{"formula": "a-HfO₂ with a surface OH coverage of 6.7 per nm²", "case": "reaction C5H13O2Si* + H2O → C5H14O3Si + H* at a full inhibitor layer of trimethoxy(propyl)silane (bound by Si(nPr)(OMe)3 + H* → SiC5H13O2* + CH4O; 2.5 per nm²), 1.19 nm² cell, gas at 10 Pa", "xc": "transition-state theory on ωB97M-V//r²SCAN+rVV10", "remark": "r2SCAN+rVV10 missed its lab check on layers' densities and losses; a higher saddle may lie on the way; one patch of a glass that a learned potential made; with estimated vibrations", "decadic logarithm of the rate coefficient in s⁻¹ for reaction out of the adsorbed state at 250 °C": -2.8}
{"formula": "otherwise bare Cu₂O(111) slab with adsorbed ClSiMe3", "case": "coverage 0.81 per nm², intact", "xc": "ωB97M-V//r²SCAN+rVV10", "remark": "not checked against measurements; at best metastable, as a reacted form is lower in r2SCAN+rVV10", "energy of adsorption, negative when adsorption is favorable [eV]": -1.17}
{"formula": "NbPt3", "sg": "Pmmn", "case": "r2SCAN structure, axes a < c < b", "xc": "LAK + Boltzmann transport with a constant relaxation time", "remark": "the same calculation in r2SCAN missed its lab check on Hall coefficients for a constant mean free path; so anisotropic that a polycrystal's value can lie far from the mean", "295 K ordinary Hall coeff. (low field, B along a, − for electrons, + for holes) [×10⁻¹⁰ m³/C]": 8.00, "ordinary low-field Hall coefficient R_H for B ∥ b at 295 K (negative for electrons) [×10⁻¹⁰ m³/C]": 5.78, "R_H (ordinary, B → 0, B ∥ c, T = 295 K, negative if electron-like) [×10⁻¹⁰ m³/C]": 3.27, "orientationally averaged weak-field ordinary Hall coefficient at 295 K [×10⁻¹⁰ m³/C]": 5.68}
{"formula": "dissociation of adsorbed N₂H₄ into adsorbed NH₂NH and H on W(110)", "xc": "harmonic transition-state theory on rev-vdW-DF2", "remark": "this method missed its lab check on barriers", "decadic logarithm of the forward rate coefficient in s⁻¹ at 200 °C": 8.9, "decadic logarithm of the forward rate coefficient in s⁻¹ at 300 °C": 9.6, "decadic logarithm of the forward rate coefficient in s⁻¹ at 400 °C": 10.2, "300 °C reverse rate constant per site at unit coverages, log10(k/s⁻¹)": -2.7, "log10 of the reactive sticking probability at 300 °C": 0.0}